Computed values

According to optPBE-vdW, the (111) surface of Y3Al (Pm-3m) (10.9 Å film) (remark: doubtful: it includes the strain energy of another functional's geometry) has a surface energy of 1.09 J/m2.